Calculated properties

Within r2SCAN+rVV10, α-PbO2-like TiO2 with Zr occupying 1 of the Ti sites in 16 formula units (C2 crystal, free of mechanical stress) (remark: not checked against measurements; the α-PbO2-type cell's phonons weren't tested) is found to have a shortest lattice constant of 4.567 Å, a middle lattice constant of 4.904 Å, a longest lattice constant of 5.509 Å, a volume per formula unit of 30.85 Å³ and a largest displacement from an ideal site of 0.18 Å.